First-principles data

formula; method; remark; result
tetragonal TiAl(101)/monoclinic Mg3P2O8(011) stack; r2SCAN+rVV10 with HSE06 band edges; this method failed a lab check: a barrier's change between two metals on one substrate; "electron injection barrier 2.49 eV; hole injection barrier 4.75 eV"
Fm-3m TiN(100) on P21/m HfS3(001); r2SCAN+rVV10 with HSE06 band edges; this method failed a lab check: a barrier's change between two metals on one substrate; "electron injection barrier 0.66 eV; hole injection barrier 1.28 eV"
interface between ErBi and Si(111); r2SCAN with HSE06 band edges; "this method failed its lab check; 4f levels left out"; "electron injection barrier 0.43 eV; hole injection barrier 0.69 eV"
Cu3Au(111)/Nb2O5(111); r2SCAN+rVV10 with HSE06 band edges; -; electron injection barrier 0.55 eV
TiIr3 on Si(001); r2SCAN with HSE06 band edges; this method failed its lab check; "electron injection barrier 0.45 eV; hole injection barrier 0.67 eV"
hexagonal TaSi2(0001)/rhombohedral RbYS2(0001) stack; r2SCAN+rVV10 with HSE06 band edges; this method failed a lab check: a barrier's change between two metals on one substrate; "electron injection barrier 2.91 eV; hole injection barrier 0.31 eV"
interface between Ga and Ge(111); r2SCAN with HSE06 band edges; -; "electron injection barrier 0.70 eV; hole injection barrier -0.05 eV"
monolayer antimonene on Ru(11-20); r2SCAN+rVV10 with HSE06 band edges; "the sheet didn't stay whole; this method failed a lab check: a barrier's change between two contacts, against spectra"; "electron injection barrier 1.002 eV; hole injection barrier 0.467 eV"